Sc–Fe pair (neutral atoms, isolated), lowest-energy state found, with respect to the isolated atoms by scalar-relativistic MP2 (remark: not checked against measurements) → interatomic potential energy U(r) at r = 0.6 Å 529.0 eV, interatomic potential energy U(r) at r = 0.7 Å 280.1 eV, interatomic potential energy U(r) at r = 0.8 Å 154.3 eV, interatomic potential energy U(r) at r = 0.9 Å 87.19 eV, interatomic potential energy U(r) at r = 1 Å 48.54 eV, interatomic potential energy U(r) at r = 1.4 Å -2.434 eV
S–Ba pair (neutral atoms, isolated), lowest-energy state found, with respect to the isolated atoms by scalar-relativistic MP2 (remark: not checked against measurements) → interatomic potential energy U(r) at r = 0.4 Å 2893.7 eV, interatomic potential energy U(r) at r = 0.45 Å 2106.2 eV, interatomic potential energy U(r) at r = 0.5 Å 1580.9 eV, interatomic potential energy U(r) at r = 0.6 Å 927.2 eV, interatomic potential energy U(r) at r = 0.7 Å 561.0 eV, interatomic potential energy U(r) at r = 0.8 Å 362.6 eV
He–Si pair (neutral atoms, isolated), lowest-energy state found, with respect to the isolated atoms by scalar-relativistic LDA (remark: not checked against measurements) → interatomic potential energy U(r) at r = 0.6 Å 65.58 eV, interatomic potential energy U(r) at r = 0.7 Å 38.81 eV, interatomic potential energy U(r) at r = 0.8 Å 23.08 eV, interatomic potential energy U(r) at r = 0.9 Å 13.80 eV, interatomic potential energy U(r) at r = 1 Å 8.323 eV, interatomic potential energy U(r) at r = 1.1 Å 5.072 eV
an isolated pair of neutral Si and Sn atoms, lowest electronic state found, relative to the separate atoms by scalar-relativistic ωB97M-V (remark: not checked against measurements) → interatomic potential energy U(r) at r = 0.7 Å 473.0 eV, interatomic potential energy U(r) at r = 0.8 Å 287.2 eV, interatomic potential energy U(r) at r = 0.9 Å 175.8 eV, interatomic potential energy U(r) at r = 1 Å 110.4 eV, interatomic potential energy U(r) at r = 1.1 Å 71.20 eV, interatomic potential energy U(r) at r = 1.2 Å 46.82 eV
S–Ar pair (neutral atoms, isolated), lowest-energy state found, with respect to the isolated atoms by scalar-relativistic r²SCAN (remark: not checked against measurements) → interatomic potential energy U(r) at r = 1 Å 82.13 eV, interatomic potential energy U(r) at r = 1.1 Å 52.03 eV, interatomic potential energy U(r) at r = 1.2 Å 32.87 eV, interatomic potential energy U(r) at r = 1.3 Å 20.80 eV, interatomic potential energy U(r) at r = 1.4 Å 13.23 eV, interatomic potential energy U(r) at r = 1.5 Å 8.504 eV
Ba–Au pair (neutral atoms, isolated), lowest-energy state found, with respect to the isolated atoms by scalar-relativistic MP2 (remark: not checked against measurements) → interatomic potential energy U(r) at r = 0.45 Å 6450.2 eV, interatomic potential energy U(r) at r = 0.5 Å 4674.9 eV, interatomic potential energy U(r) at r = 0.6 Å 2606.5 eV, interatomic potential energy U(r) at r = 0.7 Å 1504.9 eV, interatomic potential energy U(r) at r = 0.8 Å 913.0 eV, interatomic potential energy U(r) at r = 0.9 Å 569.0 eV
an isolated pair of neutral K and Hf atoms, lowest electronic state found, relative to the separate atoms by scalar-relativistic Hartree-Fock (remark: not checked against measurements; lacks spin-orbit coupling, which matters here) → interatomic potential energy U(r) at r = 2.8 Å 0.780 eV, interatomic potential energy U(r) at r = 3 Å 0.525 eV
Ne–Rb pair (neutral atoms, isolated), lowest-energy state found, with respect to the isolated atoms by scalar-relativistic ωB97M-V (remark: not checked against measurements) → interatomic potential energy U(r) at r = 0.5 Å 782.4 eV, interatomic potential energy U(r) at r = 0.6 Å 460.5 eV, interatomic potential energy U(r) at r = 0.7 Å 272.3 eV, interatomic potential energy U(r) at r = 0.8 Å 163.7 eV, interatomic potential energy U(r) at r = 0.9 Å 102.8 eV, interatomic potential energy U(r) at r = 1 Å 67.69 eV
an isolated pair of neutral Te and I atoms, lowest electronic state found, relative to the separate atoms by scalar-relativistic PBE0 (remark: not checked against measurements) → interatomic potential energy U(r) at r = 0.8 Å 790.3 eV, interatomic potential energy U(r) at r = 0.9 Å 504.6 eV, interatomic potential energy U(r) at r = 1 Å 324.6 eV, interatomic potential energy U(r) at r = 1.1 Å 213.2 eV, interatomic potential energy U(r) at r = 1.2 Å 143.4 eV, interatomic potential energy U(r) at r = 1.3 Å 98.18 eV
an isolated pair of neutral Cr and Nb atoms, lowest electronic state found, relative to the separate atoms by scalar-relativistic CCSD(T) (remark: not checked against measurements) → interatomic potential energy U(r) at r = 0.8 Å 293.1 eV, interatomic potential energy U(r) at r = 0.9 Å 166.0 eV, interatomic potential energy U(r) at r = 1 Å 95.39 eV, interatomic potential energy U(r) at r = 1.1 Å 54.54 eV, interatomic potential energy U(r) at r = 1.2 Å 30.04 eV, interatomic potential energy U(r) at r = 1.3 Å 15.23 eV
As–Kr pair (neutral atoms, isolated), lowest-energy state found, with respect to the isolated atoms by scalar-relativistic r²SCAN (remark: not checked against measurements) → interatomic potential energy U(r) at r = 1.3 Å 46.32 eV, interatomic potential energy U(r) at r = 1.4 Å 31.55 eV, interatomic potential energy U(r) at r = 1.5 Å 21.55 eV, interatomic potential energy U(r) at r = 1.6 Å 14.81 eV, interatomic potential energy U(r) at r = 1.8 Å 7.239 eV, interatomic potential energy U(r) at r = 2 Å 3.854 eV
Ti–Tl pair (neutral atoms, isolated), lowest-energy state found, with respect to the isolated atoms by scalar-relativistic PBE0 (remark: not checked against measurements; lacks spin-orbit coupling, which matters here) → interatomic potential energy U(r) at r = 1.6 Å 17.06 eV, interatomic potential energy U(r) at r = 1.8 Å 7.633 eV, interatomic potential energy U(r) at r = 2 Å 2.724 eV, interatomic potential energy U(r) at r = 2.2 Å 0.399 eV, interatomic potential energy U(r) at r = 2.4 Å -0.601 eV
Ge–Ru pair (neutral atoms, isolated), lowest-energy state found, with respect to the isolated atoms by scalar-relativistic MP2 (remark: not checked against measurements; far from CCSD(T), as second order isn't enough) → interatomic potential energy U(r) at r = 1.5 Å 10.06 eV, interatomic potential energy U(r) at r = 1.6 Å 4.040 eV
O–Cr pair (neutral atoms, isolated), lowest-energy state found, with respect to the isolated atoms by scalar-relativistic r²SCAN (remark: not checked against measurements) → interatomic potential energy U(r) at r = 0.4 Å 816.4 eV, interatomic potential energy U(r) at r = 0.45 Å 591.4 eV, interatomic potential energy U(r) at r = 0.5 Å 426.2 eV, interatomic potential energy U(r) at r = 0.6 Å 220.1 eV, interatomic potential energy U(r) at r = 0.7 Å 116.3 eV, interatomic potential energy U(r) at r = 0.8 Å 63.40 eV
an isolated pair of neutral Li and Cl atoms, lowest electronic state found, relative to the separate atoms by scalar-relativistic r²SCAN (remark: not checked against measurements) → interatomic potential energy U(r) at r = 0.6 Å 97.34 eV, interatomic potential energy U(r) at r = 0.7 Å 61.57 eV, interatomic potential energy U(r) at r = 0.8 Å 41.85 eV, interatomic potential energy U(r) at r = 0.9 Å 29.30 eV, interatomic potential energy U(r) at r = 1 Å 19.66 eV, interatomic potential energy U(r) at r = 1.1 Å 12.09 eV
Al–P pair (neutral atoms, isolated), lowest-energy state found, with respect to the isolated atoms by scalar-relativistic ωB97M-V (remark: not checked against measurements) → interatomic potential energy U(r) at r = 1.5 Å 5.442 eV, interatomic potential energy U(r) at r = 1.6 Å 2.539 eV, interatomic potential energy U(r) at r = 1.8 Å -0.527 eV, interatomic potential energy U(r) at r = 2 Å -1.927 eV